First-principles data

We ran HISS on a substitutional mercury impurity at the aluminum site in alpha-aluminum(III) oxide (μ_tot(q = +2) = 1 μB, μ_tot(q = +1) = 2 μB) (remark: the carrier changes its orbital on the way; from an extrapolated curve; such barriers missed their lab check, and real ones can be far lower) and found that its classical capture barrier from the configuration-coordinate curves (hole capture at charge +1) is 0.05 eV.
When a substitutional nitrogen impurity at the oxygen site complexed with an oxygen-site vacancy in beta-gallium sesquioxide (O sites: CN = 3 to Ga, d_avg = 1.91 Å, and CN = 4 to Ga, d_avg = 2.01 Å, M = 1 μB (q = 0), 0 μB (q = -1), metastable at q = -1) is calculated with hybrid DFT (HSE06) (remark: one charge is never the lowest (negative U); the host also self-traps holes; such barriers missed their lab check, and real ones can be far lower), the classical capture barrier from the configuration-coordinate curves (hole capture at charge -1) is 1.12 eV and the Marcus capture barrier (hole capture at charge -1) is 0.96 eV.
When a substitutional vanadium impurity at the zirconium site in m-zirconium(IV) oxide (μ_tot(q = +1) = 0 μB, μ_tot(q = 0) = 1 μB) is calculated with hybrid DFT (HSE06) (remark: the host also self-traps holes; such barriers missed their lab check, and real ones can be far lower), the classical capture barrier from the configuration-coordinate curves (hole capture at charge 0) is 0.19 eV and the Marcus capture barrier (hole capture at charge 0) is 0.09 eV.
We ran DD-r²SCAN on a substitutional magnesium impurity at the silicon site complexed with a substitutional magnesium impurity at the silicon site in 4H-carborundum in P63mc, hexagonal (hexagonal and quasi-cubic Si sites, net spin 2 μB at charge 0 and 3 μB at charge -1, metastable configuration at charge -1) (remark: the spin is unsure; may be a broken-symmetry spin state; from an extrapolated curve; such barriers missed their lab check, and real ones can be far lower) and found that its classical capture barrier from the configuration-coordinate curves (hole capture at charge -1) is 0.34 eV.